Computed values

| Formula | Space group | System | Functional | Remark | Result |
|---|---|---|---|---|---|
| CCl3F3Sn | C2/m, #12 | - | rVV10 | - | atomic volume 23 A^3/atom |
| Ba6MgHg | I4/mmm, #139 | - | HSE06 hybrid DFT | - | N(E) within ~0.2 eV of EF 1.090 states/eV per atom; shear modulus (VRH average) 7.68 GPa; Young's modulus (Voigt–Reuss–Hill average) 18.73 GPa; C11 21.17 GPa; C12 7.20 GPa; C13 6.94 GPa |
| CsKMnCl4Br2 | I-4m2, #119 | - | DFT (PBEsol) | - | atomic volume 28 A^3/atom |
| Nb5TaC3N3 | P3m1 | - | BLYP | - | N(E) within ~0.4 eV of EF 0.505 states/eV per atom |
| TiW3Si2C6 | P3m1, #156 | - | r2SCAN meta-GGA | doubtful: the average over energy may be far from the value at the Fermi level itself, and can even change the other way | N(E) within ~0.4 eV of EF 0.371 states/eV per atom |
| C12H12N2Te2 | P-1, #2 | under an applied pressure of 3 GPa | r2SCAN+D3(BJ) | - | atomic volume 10 A^3/atom |
| CdZn3S3Se | Cm, #8 | - | N12 | - | lowest zone-center optical phonon frequency (negative if imaginary) 56.73 1/cm |
| Ta3Pb | I-42m, #121 | -1.5% biaxial strain parallel to (110) | SevenNet-l3i5 (machine-learned potential) | - | atomic volume 20 A^3/atom |
| Cd4STe3 | R3m, #160 | fixed Hg4STe3 cell | HSEsol | - | computed bandgap 0.9 eV |
| HfMnIrRh | F-43m | - | PBEsol+SOC | - | computed bandgap 0.0 eV |
| PtIr2Si2 | P-3m1, #164 | - | PET-OMat-S (machine-learned potential) | - | bulk modulus K 207 GPa |
| I2Br | C2, #5 | uniaxial strain ∥ [100]: +0.5% | HSE06+D3 | doubtful: it relaxed to a cell whose proportions differ from the given one's by over 8% | atomic volume 46 A^3/atom |